Calculated properties

r2SCAN gives MgBeSi2As4 (I-4, no. 82) a calculated smallest direct band-gap energy E_g,dir of 1.48 eV.
r2SCAN+rVV10 predicts that AgIn3Sb2Te2 (Cmm2) has a bulk modulus K of 42 GPa.
r2SCAN+rVV10 gives ZnHfF6 (R-3, no. 148) an electron effective mass of 0.58 mₑ.
r2SCAN+rVV10 gives Sc3S2 (R-3m, no. 166) a mean atomic volume of 19.4 Å³ per atom.
r2SCAN gives KCu2TaSe4 (Ama2, no. 40) a theoretical density of 5.24 g/cm^3, an energy above the lowest-energy combination of other phases of -1 meV/atom and an E_coh of 4.20 eV per atom.
r2SCAN+rVV10 predicts that ordered Mg0.2Zn0.8Te (P3m1, no. 156) has a shear modulus of elasticity of 21 GPa and a Young's modulus of elasticity of 55 GPa.
r2SCAN predicts that Dy5InAl2 (I4/mcm, no. 140) has a bulk modulus K of 56 GPa.
r2SCANh gives Zn16PSe15 (Cm, no. 8) a theoretical density of 5.21 g/cm^3 and an energy above the lowest-energy combination of other phases of 45 meV/atom.
r2SCAN gives CrNi6In (P4/mmm) a formation energy from the elements of -0.01 eV per atom.
r2SCAN with independent particles and HSE06's gap predicts that Ga7SbSe20 (Cm) (gap: HSE06, wavelength: 589, thickness: 500) has a variation of the optical absorption onset with polarisation of 0.20 eV, an absorption coefficient at 589 nm of 5.80 per μm, a photovoltaic efficiency limit for an absorber thickness of 500 nm of 22.6 % and a high-frequency dielectric constant ε_∞ in the independent-particle approximation of 10.72.
r2SCAN+rVV10 gives the (110) surface of In2BiSb (I-42d) a surface formation energy of 0.48 J/m².
r2SCAN+rVV10 gives chalcopyrite TlCuSe2 an elongation ratio of the Wulff shape of 1.01, a flatness of the Wulff construction of 1, an area-weighted mean surface energy from the Wulff construction of 0.51 J/m², an E_form (5 nm NP) of -0.182 eV per atom, an equilibrium morphology sphericity of 0.98 and a proportion of the equilibrium crystal habit covered by {001} faces of 1 %.
r2SCAN gives the (121) surface of Sc3Mn4Ge4 (Immm) an E_vac − E_F of 4.11 eV.
r2SCAN predicts that AlNbO4 (Pbcn) has a calculated band gap E_g of 3.20 eV.
a search for surface states (r2SCAN) gives BeGeN2 (Pna21, no. 33) (remark: may differ on a face or cut of like energy) a calculated band gap narrowing due to unoccupied surface states of 1.02 eV, a calculated energy by which filled surface states extend into the bandgap of 0.15 eV and a calculated total in-gap energy width of surface states of 1.17 eV.
r2SCAN+rVV10 gives Sc5O7 (C2/m, no. 12) a mean atomic volume of 12.2 Å³ per atom.